When an O atom (bonded to 2 Ga and 1 Zn; 2.79 Å from the defect) at an O vacancy holding one H (charge -1; as H on metal; the missing O was bonded to 1 In, 1 Ga and 2 Zn; nearest metals Ga at 1.5 Å, In at 1.9 Å, Zn at 2.2 Å, In at 3.0 Å and In at 3.6 Å) in amorphous In-Ga-Zn oxide (In:Ga:Zn = 2:1:2) is calculated with LAK on r2SCAN geometries (remark: such values missed their lab check; a learned potential made the glass; metals trap two of the electrons, and in HSE06 such forms are almost never as stable as charge +1), the ¹⁷O quadrupole coupling constant (C_Q) is 4.66 MHz.
When an O atom (bonded to 3 In; to 3 In and 1 Zn without the defect; 3.92 Å from the defect) at an O vacancy holding two H (charge 0; as two H on metals; the missing O was bonded to 3 In and 1 Zn; nearest metals In at 2.1 Å, In at 2.1 Å, In at 2.1 Å, In at 3.3 Å and In at 3.8 Å) in amorphous mixed oxide of indium, gallium and zinc in the atomic proportions 4:1:1 is calculated with LAK on r2SCAN geometries (remark: such values missed their lab check; a learned potential made the glass; includes a lasting rearrangement of the glass), the ¹⁷O quadrupole coupling constant (C_Q) is 4.35 MHz.
When an O atom (bonded to 1 Ga and 2 Zn; to 1 Ga and 3 Zn without the defect; 3.75 Å from the defect) at an O vacancy holding two H (charge 0; as two H on metals; the missing O was bonded to 1 Ga and 3 Zn; nearest metals Zn at 2.0 Å, Zn at 2.1 Å, Ga at 2.6 Å, Zn at 2.8 Å and Zn at 3.3 Å) in amorphous mixed oxide of indium, gallium and zinc in the atomic proportions 1:3:6 is calculated with HSE06 on r2SCAN geometries (remark: such values missed their lab check; a learned potential made the glass), the ¹⁷O quadrupole coupling constant (C_Q) is 5.14 MHz.
We ran LAK on r2SCAN geometries on an O atom (bonded to 2 In and 2 Ga; 3.76 Å from the defect) at an O vacancy holding one H (charge -1; as H on metal; the missing O was bonded to 1 In and 2 Ga; nearest metals Ga at 1.6 Å, Ga at 2.2 Å, In at 2.5 Å, Ga at 2.7 Å and Ga at 3.5 Å) in amorphous mixed oxide of indium, gallium and zinc in the atomic proportions 2:3:1 (remark: such values missed their lab check; a learned potential made the glass; it may ionize in a larger cell; metals trap two of the electrons, and in HSE06 such forms are almost never as stable as charge +1) and found that its ¹⁷O quadrupole coupling constant (C_Q) is 2.58 MHz.
When an O atom (neighbours Ga at 1.90 Å (which has 4 O), Ga at 1.90 Å (4 O), Ga at 2.04 Å (4 O); 2.67 Å from the defect) at an O vacancy holding one H (charge -1; as H on metal; the missing O was bonded to 2 Ga and 1 Zn; nearest metals In at 1.8 Å, Zn at 2.1 Å, Ga at 2.7 Å, In at 3.0 Å and Ga at 3.1 Å) in amorphous mixed oxide of indium, gallium and zinc in the atomic proportions 1:1:2 is calculated with LAK on r2SCAN geometries (remark: such values missed their lab check; a learned potential made the glass; it may ionize in a larger cell; metals trap two of the electrons, and in HSE06 such forms are almost never as stable as charge +1), the ¹⁷O quadrupole coupling constant (C_Q) is 5.12 MHz and the quadrupolar asymmetry parameter ηQ is 0.37.
When an O atom (bonded to 1 In, 1 Ga and 2 Zn; 3.44 Å from the defect) at an O vacancy (charge 0; the missing O was bonded to 2 In and 1 Zn; nearest metals In at 1.3 Å, In at 2.2 Å, Zn at 2.8 Å, Ga at 3.2 Å and In at 3.5 Å) in amorphous In-Ga-Zn oxide (In:Ga:Zn = 3:1:1) is calculated with LAK on r2SCAN geometries (remark: such values missed their lab check; a learned potential made the glass; includes a lasting rearrangement of the glass; the sign means little, as η is near 1), the ¹⁷O quadrupole coupling constant (C_Q) is 2.03 MHz.
We ran HSE06 on r2SCAN geometries on an O atom (bonded to 2 In, 1 Ga and 1 Zn; 3.64 Å from the defect) at interstitial H (charge +1; as a hydroxyl; nearest metals In at 2.5 Å, In at 2.7 Å, In at 2.7 Å, In at 2.7 Å and Zn at 2.7 Å) in amorphous mixed oxide of indium, gallium and zinc in the atomic proportions 2:2:1 (remark: such values missed their lab check; a learned potential made the glass; includes a lasting rearrangement of the glass) and found that its ¹⁷O quadrupole coupling constant (C_Q) is -1.56 MHz.
We ran HSE06 on r2SCAN geometries on an O atom (bonded to 1 In, 1 Ga and 1 Zn; 3.29 Å from the defect) at an O vacancy (charge 0; the missing O was bonded to 2 In, 1 Ga and 1 Zn; nearest metals Ga at 1.7 Å, In at 2.1 Å, In at 2.4 Å, Zn at 2.7 Å and Zn at 2.9 Å) in amorphous mixed oxide of indium, gallium and zinc in the atomic proportions 2:1:3 (remark: such values missed their lab check; a learned potential made the glass; it may ionize in a larger cell; the sign means little, as η is near 1) and found that its ¹⁷O quadrupole coupling constant (C_Q) is -4.07 MHz.
We ran LAK on r2SCAN geometries on an O atom (bonded to 2 In, 1 Ga and 1 Zn; 2.99 Å from the defect) at an O vacancy (charge +2; the missing O was bonded to 2 In and 2 Ga; nearest metals Ga at 2.0 Å, Ga at 2.3 Å, In at 2.5 Å, In at 2.5 Å and Ga at 3.0 Å) in a-InGaZnO4 cooled at a rate of 3 × 10¹² K/s (remark: such values missed their lab check; a learned potential made the glass) and found that its ¹⁷O quadrupole coupling constant (C_Q) is -1.18 MHz.
We ran r²SCAN on an O atom (bonded to 3 In; 3.85 Å from the defect) at interstitial H (charge -1; as a hydroxyl; nearest metals Ga at 2.5 Å, In at 2.6 Å, Ga at 2.8 Å, In at 3.2 Å and In at 3.3 Å) in amorphous indium-gallium oxide (1:1 In:Ga) (remark: such values missed their lab check; a learned potential made the glass; metals trap two of the electrons, and in HSE06 such forms are almost never as stable as charge +1) and found that its ¹⁷O quadrupole coupling constant (C_Q) is 4.63 MHz and its quadrupolar asymmetry parameter ηQ is 0.66.
We ran r²SCAN on an O atom (bonded to 2 In and 2 Zn; 3.38 Å from the defect) at an O vacancy (charge +2; the missing O was bonded to 2 In and 1 Ga; nearest metals Ga at 2.0 Å, In at 2.0 Å, In at 2.9 Å, In at 3.4 Å and Ga at 3.5 Å) in amorphous mixed oxide of indium, gallium and zinc in the atomic proportions 1:2:1 (remark: such values missed their lab check; a learned potential made the glass; includes a lasting rearrangement of the glass) and found that its ¹⁷O quadrupole coupling constant (C_Q) is -2.50 MHz and its quadrupolar asymmetry parameter ηQ is 0.71.
When an O atom (bonded to 3 In and 1 Zn; 3.57 Å from the defect) at interstitial H (charge -1; as H on metal; nearest metals In at 1.8 Å, Ga at 2.2 Å, Zn at 2.3 Å, In at 3.1 Å and In at 3.3 Å) in amorphous mixed oxide of indium, gallium and zinc in the atomic proportions 3:1:2 is calculated with LAK on r2SCAN geometries (remark: such values missed their lab check; a learned potential made the glass; usually not the lowest form at this charge), the ¹⁷O quadrupole coupling constant (C_Q) is 3.53 MHz.
We ran r²SCAN on an O atom (bonded to 2 In and 1 Ga; to 4 In without the defect; 2.30 Å from the defect) at an O vacancy holding one H (charge -1; as H on metal; the missing O was bonded to 4 In; nearest metals Ga at 1.6 Å, In at 2.2 Å, In at 2.3 Å, In at 2.6 Å and In at 3.7 Å) in amorphous In-Ga oxide (In:Ga = 3:1) (remark: such values missed their lab check; a learned potential made the glass; it may ionize in a larger cell; metals trap two of the electrons, and in HSE06 such forms are almost never as stable as charge +1) and found that its ¹⁷O quadrupole coupling constant (C_Q) is 3.06 MHz and its quadrupolar asymmetry parameter ηQ is 0.29.
We ran HSE06 on r2SCAN geometries on an O atom (bonded to 1 Ga and 3 Zn; 2.72 Å from the defect) at an O vacancy holding one H (charge -1; as H on metal; the missing O was bonded to 2 Ga and 1 Zn; nearest metals Ga at 1.6 Å, Ga at 1.7 Å, Zn at 2.1 Å, Zn at 2.6 Å and Zn at 3.5 Å) in amorphous gallium-zinc oxide (1:2 Ga:Zn) (remark: such values missed their lab check; a learned potential made the glass; metals trap two of the electrons, and in HSE06 such forms are almost never as stable as charge +1) and found that its ¹⁷O quadrupole coupling constant (C_Q) is 4.17 MHz.
We ran LAK on r2SCAN geometries on an O atom (bonded to 1 In and 3 Zn; 3.41 Å from the defect) at interstitial H (charge +1; as a hydroxyl; nearest metals Zn at 2.3 Å, Ga at 2.5 Å, Zn at 2.5 Å, In at 2.6 Å and Zn at 2.9 Å) in amorphous In-Ga-Zn oxide (In:Ga:Zn = 1:1:4) (remark: such values missed their lab check; a learned potential made the glass; includes a lasting rearrangement of the glass) and found that its ¹⁷O quadrupole coupling constant (C_Q) is -2.46 MHz.
We ran LAK on r2SCAN geometries on an O atom (bonded to 4 Zn; 3.54 Å from the defect) at an O vacancy holding one H (charge +1; as H on metal; the missing O was bonded to 2 In and 2 Zn; nearest metals Zn at 1.9 Å, In at 2.1 Å, In at 2.3 Å, Zn at 2.9 Å and Zn at 3.5 Å) in amorphous indium-zinc oxide (1:2 In:Zn) (remark: such values missed their lab check; a learned potential made the glass; the sign means little, as η is near 1) and found that its ¹⁷O quadrupole coupling constant (C_Q) is -0.78 MHz.
When an O atom (bonded to 3 In at 2.05 to 2.08 Å) in amorphous indium-zinc oxide (1:1 In:Zn) (defect-free quenched configuration #2) is calculated with r2SCAN with semicore states (remark: such values missed their lab check; a learned potential made the glass), the ¹⁷O quadrupole coupling constant (C_Q) is 4.72 MHz.
When an O atom (bonded to 2 In and 1 Ga; 2.61 Å from the defect) at interstitial H (charge +1; as a hydroxyl; nearest metals Ga at 2.3 Å, Ga at 2.5 Å, In at 2.7 Å, In at 3.1 Å and In at 3.3 Å) in amorphous indium-gallium oxide (2:1 In:Ga) is calculated with r²SCAN (remark: such values missed their lab check; a learned potential made the glass; includes a lasting rearrangement of the glass), the ¹⁷O quadrupole coupling constant (C_Q) is 3.70 MHz and the quadrupolar asymmetry parameter ηQ is 0.86.
We ran r²SCAN on an O atom (bonded to 4 In; 3.06 Å from the defect) at interstitial H (charge -1; as a hydroxyl; nearest metals Ga at 2.4 Å, In at 2.8 Å, In at 3.0 Å, In at 3.1 Å and In at 3.1 Å) in amorphous In-Ga-Zn oxide (In:Ga:Zn = 10:1:1) (remark: such values missed their lab check; a learned potential made the glass; metals trap two of the electrons, and in HSE06 such forms are almost never as stable as charge +1; includes a lasting rearrangement of the glass) and found that its ¹⁷O quadrupole coupling constant (C_Q) is 3.42 MHz and its quadrupolar asymmetry parameter ηQ is 0.29.
When an O atom (bonded to 2 Ga and 2 Zn; 3.97 Å from the defect) at an O vacancy (charge +2; the missing O was bonded to 4 In; nearest metals In at 2.4 Å, In at 2.6 Å, In at 2.6 Å, In at 2.7 Å and Ga at 3.8 Å) in amorphous In-Ga-Zn oxide (In:Ga:Zn = 3:2:1) is calculated with r²SCAN (remark: such values missed their lab check; a learned potential made the glass), the ¹⁷O quadrupole coupling constant (C_Q) is -2.62 MHz and the quadrupolar asymmetry parameter ηQ is 0.41.
When an O atom (bonded to 3 Ga; to 1 In and 2 Ga without the defect; 3.38 Å from the defect) at interstitial H (charge -1; as a hydroxyl; nearest metals Zn at 2.4 Å, In at 2.7 Å, In at 2.8 Å, Ga at 2.8 Å and Ga at 3.0 Å) in amorphous In-Ga-Zn oxide (In:Ga:Zn = 1:3:2) is calculated with LAK on r2SCAN geometries (remark: such values missed their lab check; a learned potential made the glass; it may ionize in a larger cell; metals trap two of the electrons, and in HSE06 such forms are almost never as stable as charge +1), the ¹⁷O quadrupole coupling constant (C_Q) is 3.98 MHz.
When an O atom (bonded to 1 In and 3 Zn; 3.28 Å from the defect) (the higher in coupling of 2 such) at an O vacancy holding one H (charge -1; as H on metal; the missing O was bonded to 4 Zn; nearest metals Zn at 1.3 Å, Zn at 1.7 Å, Zn at 1.7 Å, Zn at 2.8 Å and In at 3.3 Å) in amorphous indium-zinc oxide (1:3 In:Zn) is calculated with LAK on r2SCAN geometries (remark: such values missed their lab check; a learned potential made the glass; it may ionize in a larger cell; metals trap two of the electrons, and in HSE06 such forms are almost never as stable as charge +1; includes a lasting rearrangement of the glass), the ¹⁷O quadrupole coupling constant (C_Q) is -2.55 MHz.
When an O atom (bonded to 4 In; 2.67 Å from the defect) at interstitial H (charge -1; as H on metal; nearest metals In at 1.8 Å, In at 1.9 Å, In at 2.8 Å, In at 2.9 Å and In at 3.5 Å) in am-In2O3 is calculated with r²SCAN (remark: such values missed their lab check; a learned potential made the glass; usually not the lowest form at this charge), the ¹⁷O quadrupole coupling constant (C_Q) is 2.45 MHz and the quadrupolar asymmetry parameter ηQ is 0.89.
We ran HSE06 on r2SCAN geometries on an O atom (bonded to 1 In and 3 Zn at 1.90 to 2.23 Å) in amorphous In-Zn oxide (In:Zn = 1:5) (defect-free, quenched sample 1) (remark: such values missed their lab check; a learned potential made the glass) and found that its ¹⁷O quadrupole coupling constant (C_Q) is -2.55 MHz.